| crystal | system | theory | remark | energy difference from the wurtzite phase, E − E_wurtzite [meV per formula unit] |
|---|---|---|---|---|
| planar-constrained hexagonal h-AlN with 4.17% of the cations replaced by Ca and 4.17% by Si | zero stress, one Al44Ca2Si2N48 special quasirandom structure (SQS) | HSE06 on r²SCAN+rVV10 geometries | not checked against measurements | 240.8 |
| rock salt GaN with Sc on 50% of the cation sites | stress-free, one quasi-random Ga24Sc24N48 cell | DFT-PBEsol | the same calculation in r2SCAN+rVV10 missed its lab check | 91.6 |
| sphalerite-type AlN with B occupying 25% of the cation sublattice | zero stress, one Al36B12N48 special quasirandom structure (SQS) | DFT-r2SCAN | not checked against measurements | 44.6 |
| layered hexagonal (held flat) GaN with Er on 50% of the cation sites | stress-free, one quasi-random Ga24Er24N48 cell | DFT (LDA) | not checked against measurements | 126.3 |